[transition-state theory on rev-vdW-DF2//r2SCAN+rVV10] a-SiO₂ with an OH site density of 4.1 sites/nm², reaction O-H* + MoF6 → O-MoF5* + HF at a full inhibitor layer of butylphosphonic acid (bound by BuPO3H2 + OH* → PC4H10O3* + H2O; 3.4 per nm²), 1.45 nm² slab cell, gas phase at 10 Pa (remark: not checked against measurements; one patch of a glass that a learned potential made; the slab has a lower form; with estimated vibrations): log10 of the net turnover frequency in s⁻¹ at 250 °C, neglecting competing reactions = -21.0, log10 of the net turnover frequency in s⁻¹ at 400 °C, neglecting competing reactions = -16.1, log10 of the net turnover frequency in s⁻¹ at 550 °C, neglecting competing reactions = -13.0
[PBEsol with a finer k-mesh on r2SCAN+rVV10 geometries] zero-bias junction of w-Al₀.₆₇Sc₀.₃₃N(0001) with Ti-terminated TiN(111) on both sides, 8 cation planes thick, ordered alloy with zigzag chains of the rarer cation, rock-salt TiN strained to fit the film, abrupt single-domain model, with 1 N added for each outermost cation at its top interface (remark: not checked against measurements; the electrode is strained by up to 5.6%; an electrode reconstructed): Eup − E_down per unit area = -3.17 J/m2
[optB88-vdW//r2SCAN+rVV10] bare W(110) surface, reaction Hf(OtBu)4 → C16H35HfO4* + H* (by C-H scission; Hf(OtBu)4 = tetrakis(tert-butoxo)hafnium) at a full inhibitor layer of pyridine (bound by pyridine → C5H4N* + ½ H2; 4.7 per nm²), 1.48 nm² supercell (remark: not checked against measurements; the inhibitors move aside, over an unknown barrier): transition-state energy referenced to the reactants at infinite separation = 2.01 eV, activation energy from the adsorbed state = 3.25 eV, transition-state energy difference between the inhibited and uninhibited surfaces (inhibited − uninhibited, each at its best site) = 4.36 eV, energy of the adsorbed products relative to the separated reactants = 1.52 eV
[a mean-field microkinetic model on optB88-vdW//rev-vdW-DF2 (worse than guessing on published processes)] RhCp(cod)/H₂O₂ thermal ALD process for Rh on Rh(111), doses: 10 Pa for 2 s then 100 Pa for 10 s, with 5 s purges, cod: 1,5-cyclooctadiene (remark: this model missed its lab check; the model has no sink for the precursor's carbon, so any that stays limits growth; self-limited growth, with solid C favoured): net growth per cycle (GPC) of Rh at 200 °C = 0.57 atoms/nm²
[r2SCAN-D4//ωB97X-D3(BJ)] gas-phase dissociation SiMeCl → SiCl + CH3 (remark: not checked against measurements): bond dissociation energy (BDE) at 0 K = 2.89 eV
[transition-state theory on HSE06-D3(BJ)//r2SCAN+rVV10] amorphous Al2O3 with 7.2 OH per nm², H2 adsorbed on a full inhibitor layer of HCOOH (bound by HCOOH + OH* → CHO2* + H2O; 4.5 per nm²), 1.11 nm² cell, gas at 10 Pa (remark: r2SCAN+rVV10 missed its lab check on layers' densities and losses; one patch of a glass that a learned potential made; the slab has a lower form): log10(θ) at adsorption-desorption equilibrium for the intact molecule, 250 °C, reactions ignored = -7.7
[HSE] tetragonal (P42/nmc) HfO2 with Al on 12.5% of the cation sites, Si on 6.25% of the cation sites and compensating vacancies on 3.12% of the O sites, stress-free, one quasi-random Hf26Al4Si2O62 cell (remark: the same calculation in r2SCAN+rVV10 missed its lab check; the tetragonal cell is distorted, and is tetragonal only on average): mean static relative permittivity at constant strain = 24.8, lowest eigenvalue of the clamped static dielectric tensor = 17.8, intermediate principal value of the clamped static dielectric tensor = 24.0, maximum principal value of the clamped static dielectric tensor (constant strain) = 32.7
[transition-state theory on rev-vdW-DF2//r2SCAN+rVV10] OH-covered Cu₂O(100) (5.6 bridging OH per nm²), a model for native Cu oxide, reaction C5H7O2* + H* → Hacac at a full inhibitor layer of acetylacetone (enol) (bound by Hacac + OH* → C5H7O2* + H2O; 2.8 per nm²), 1.43 nm² supercell (remark: r2SCAN+rVV10 missed its lab check on layers' densities and losses; the saddle may be that of another motion): forward activation energy from the Arrhenius equation at 250 °C = 1.80 eV, decadic logarithm of the rate constant for the forward step in s⁻¹ at 250 °C = -4.2, log10 of the reverse rate constant in s⁻¹ at 250 °C = 12.1